With HSE06, we obtain for N_{i} migration in rutile SnO2 (P42/mnm) (path: the lowest for long-range travel along one line, charge +1) (remark: a change of spin could lower the barrier; a rival form or path lies close; not checked against measurements) a volume of migration, defined as +∂Em/∂p of -3.2 Å³. Calculations on Ga_{i} migration in wurtzite BeO (path: the lowest for long-range travel within one plane, charge +1) with r2SCAN (remark: a rival form or path lies close; not checked against measurements) yield a volume of migration, defined as +∂Em/∂p of 2.8 Å³, a slope of migration energy vs. tensile biaxial strain in the (001) plane of 46 meV/%, a min. dE_m/dε over orientations (uniaxial stress ∥ [100], tensile ε > 0) of -19 meV/% and a highest change in migration barrier per unit tensile strain over all orientations, uniaxial stress along [100] of 46 meV/%. With HSE06, we obtain for Fe migration by the interstitial mechanism in MgO (Fm-3m) (path: the lowest for long-range travel, charge +2) (remark: a rival form or path lies close; not checked against measurements) a volume of migration, defined as +∂Em/∂p of 0.7 Å³. Calculations on Zn_{i} migration in theta-Al2O3 (path: the lowest for long-range travel along one line, charge 0) with HSE06 (remark: a rival form or path lies close; not checked against measurements) yield a volume of migration, defined as +∂Em/∂p of 4.5 Å³, a slope of migration energy vs. tensile biaxial strain in the (001) plane of -73 meV/% and a dE_m/dε (uniaxial stress ∥ [100], tensile ε > 0) of -40 meV/%. With PBEsol, we obtain for Sb_{i} migration in α-quartz GeO2 (P3121) (path: the lowest for long-range travel along one line, charge +3) (remark: a rival form or path lies close; not checked against measurements) a volume of migration, defined as +∂Em/∂p of 2.6 Å³, a slope of migration energy vs. tensile biaxial strain in the (001) plane of -22 meV/%, a min. dE_m/dε over orientations (uniaxial stress ∥ [100], tensile ε > 0) of -19 meV/% and a highest change in migration barrier per unit tensile strain over all orientations, uniaxial stress along [100] of 1 meV/%. Calculations on Cu_{i} migration in fluorite CaF2 (path: the lowest for long-range travel, charge +2) with PBEsol (remark: a rival form or path lies close; not checked against measurements) yield a volume of migration, defined as +∂Em/∂p of 11.5 Å³. Calculations on Hf_{i} migration in InP (path: the lowest for long-range travel, charge +2) with PBEsol (remark: the same calculation in r2SCAN missed its lab check) yield a volume of migration, defined as +∂Em/∂p of -6.5 Å³, a dE_m/dε for in-plane biaxial strain, (001) plane (ε > 0 in tension, min. over orientations) of 24 meV/%, a rate of change of the diffusion barrier with equibiaxial tensile strain in the (001) plane, highest value over orientations of 24 meV/%, a min. dE_m/dε over orientations (uniaxial stress ∥ [110], tensile ε > 0) of -16 meV/% and a highest change in migration barrier per unit tensile strain over all orientations, uniaxial stress along [110] of 40 meV/%. Calculations on diffusion of the Cr_{Ag}-Va_{Ag} complex in Ag (path: the lowest for long-range travel) with PBEsol (remark: a rival form or path lies close; this method missed its lab check) yield a volume of migration, defined as +∂Em/∂p of 2.9 Å³, a dE_m/dε for in-plane biaxial strain, (111) plane (ε > 0 in tension, min. over orientations) of -30 meV/%, a rate of change of the diffusion barrier with equibiaxial tensile strain in the (111) plane, highest value over orientations of -18 meV/%, a min. dE_m/dε over orientations (uniaxial stress ∥ [100], tensile ε > 0) of -57 meV/% and a highest change in migration barrier per unit tensile strain over all orientations, uniaxial stress along [100] of 24 meV/%. Calculations on Pt migration by the interstitial mechanism in hexagonal La2O3 (P-3m1) (path: the lowest for long-range travel within one plane, charge 0) with PBEsol (remark: a rival form or path lies close; not checked against measurements) yield a volume of migration, defined as +∂Em/∂p of -3.3 Å³, a slope of migration energy vs. tensile biaxial strain in the (001) plane of 23 meV/%, a min. dE_m/dε over orientations (uniaxial stress ∥ [100], tensile ε > 0) of -35 meV/% and a highest change in migration barrier per unit tensile strain over all orientations, uniaxial stress along [100] of 41 meV/%. With r2SCAN, we obtain for Ga migration by the interstitial mechanism in zinc-blende ZnS (F-43m) (path: the lowest for long-range travel, charge +3) (remark: a rival form or path lies close; not checked against measurements) a volume of migration, defined as +∂Em/∂p of 2.9 Å³, a dE_m/dε for in-plane biaxial strain, (001) plane (ε > 0 in tension, min. over orientations) of -90 meV/%, a rate of change of the diffusion barrier with equibiaxial tensile strain in the (001) plane, highest value over orientations of 32 meV/%, a min. dE_m/dε over orientations (uniaxial stress ∥ [110], tensile ε > 0) of -46 meV/% and a highest change in migration barrier per unit tensile strain over all orientations, uniaxial stress along [110] of 37 meV/%. With RPBE, we obtain for diffusion of the Cr_{Nb}-Va_{Nb} complex in Nb (path: the lowest for long-range travel) (remark: an unconfirmed saddle; the same calculation in PBEsol missed its lab check) a volume of migration, defined as +∂Em/∂p of 4.3 Å³, a dE_m/dε for in-plane biaxial strain, (110) plane (ε > 0 in tension, min. over orientations) of -78 meV/%, a rate of change of the diffusion barrier with equibiaxial tensile strain in the (110) plane, highest value over orientations of 33 meV/% and a dE_m/dε (uniaxial stress ∥ [100], tensile ε > 0) of -13 meV/%. With HSE06, we obtain for La_{i} migration in anatase TiO2 (I41/amd) (path: the lowest for long-range travel within one plane, charge +3) (remark: a rival form or path lies close; not checked against measurements) a volume of migration, defined as +∂Em/∂p of -7.6 Å³, a slope of migration energy vs. tensile biaxial strain in the (001) plane of -7 meV/%, a min. dE_m/dε over orientations (uniaxial stress ∥ [100], tensile ε > 0) of -52 meV/% and a highest change in migration barrier per unit tensile strain over all orientations, uniaxial stress along [100] of 46 meV/%. Calculations on Nb migration by the vacancy mechanism in Ni (Fm-3m) (path: the lowest for long-range travel, on Ni's site, paired with a vacancy of Ni) with RPBE (remark: this method missed its lab check) yield a volume of migration, defined as +∂Em/∂p of 2.2 Å³, a dE_m/dε for in-plane biaxial strain, (111) plane (ε > 0 in tension, min. over orientations) of -47 meV/%, a rate of change of the diffusion barrier with equibiaxial tensile strain in the (111) plane, highest value over orientations of -23 meV/%, a min. dE_m/dε over orientations (uniaxial stress ∥ [100], tensile ε > 0) of -84 meV/% and a highest change in migration barrier per unit tensile strain over all orientations, uniaxial stress along [100] of 47 meV/%.